DFT results

We ran DFT-r2SCAN on NiPtZn2 [I4/mmm] and found that its volume-normalised absorption cross-section of a small spherical particle in water over 400–700 nm is 18 μm²/μm³ and its volume-normalised absorption cross-section of a small spherical particle in water over 700–1350 nm is 5.2 μm²/μm³. When CrSnO4 [I-4m2, tetragonal] is calculated with r2SCAN+U, the volume-normalised absorption cross-section of a small spherical particle in water over 400–700 nm is 8.3 μm²/μm³ and the volume-normalised absorption cross-section of a small spherical particle in water over 700–1350 nm is 9.7 μm²/μm³. We ran DFT-r2SCAN on CaLa2N2 [Immm, orthorhombic] and found that its volume-normalised absorption cross-section of a small spherical particle in water over 400–700 nm is 12 μm²/μm³ and its volume-normalised absorption cross-section of a small spherical particle in water over 700–1350 nm is 15 μm²/μm³. We ran DFT-r2SCAN on Ba2Ni [P4_2/mnm, tetragonal] and found that its volume-normalised absorption cross-section of a small spherical particle in water over 400–700 nm is 31 μm²/μm³ and its volume-normalised absorption cross-section of a small spherical particle in water over 700–1350 nm is 6.1 μm²/μm³.